{"compound": "Zn4Ag5", "space_group": "I4/mmm, #139", "system": "(110) surface", "method": "r2SCAN meta-GGA", "γ_surf [J/m^2]": 1.03}
{"compound": "Ir4MgBa2Ge4", "space_group": "Cmcm, #63", "system": "gap: HSE06", "method": "an index that was given by hand", "remark": "with an index that was given by hand", "mask's best-focus shift between two pitches [nm]": 9.1, "layer thickness d (OD = 3, λ = 193 nm) [nm]": 56, "dense-line contrast of the mask [%]": 94.0, "refractive index n of the film at 193 nm": 1.41, "thin-film extinction coefficient (k) at λ = 193 nm": 1.95}
{"compound": "TaKOBr4", "space_group": "C2, #5", "method": "r2SCAN meta-GGA", "ρ [g/cm3]": 4.64, "energy relative to the most stable decomposition products [meV per atom]": -8, "cohesive energy of the solid [eV atom⁻¹]": 4.19}
{"compound": "In2GeTe", "space_group": "I-42d", "method": "the RPA on the rivals' mixture (on r2SCAN's orbitals)", "energy above the mixture of competing phases (RPA) [meV per atom]": 26}
{"compound": "Zn3HgO4", "space_group": "Pmn21, #31", "system": "temperature: 300", "method": "Boltzmann equation in the hybrid HSE06", "orientationally averaged κph at T = 300 K from the BTE with HSE06 force constants [W/mK]": 5.90, "smallest principal value of the HSE06 BTE lattice thermal conductivity tensor at 300 K [W/mK]": 4.55, "highest-to-lowest directional ratio of lattice thermal conductivity κl at 300 K obtained by solving the BTE with HSE06": 1.57, "mean relative phonon linewidth at 300 K (BTE, HSE06) [%]": 1.74, "coherence fraction κC/κL at 300 K (HSE06, BTE) [%]": 4.18}
{"compound": "Ga2Mn6C", "space_group": "P4/mmm, #123", "method": "r2SCAN meta-GGA", "magnetic moment [μB/atom]": 0.55}
{"compound": "Tc2VTi", "space_group": "Fm-3m, #225", "method": "r2SCAN meta-GGA", "magnetic moment [μB/atom]": 0.00}
{"compound": "Rb2Ti4O9 (rubidium tetratitanate)", "space_group": "C2/m, #12", "system": "gap: own, wavelength: 589, thickness: 500", "method": "r2SCAN with independent particles and r2SCANh's gap, where absorption reaches 1 per μm", "remark": "by direct transitions alone, 0.08 eV above the indirect gap", "absorption onset (α = 1 μm⁻¹) [eV]": 4.59}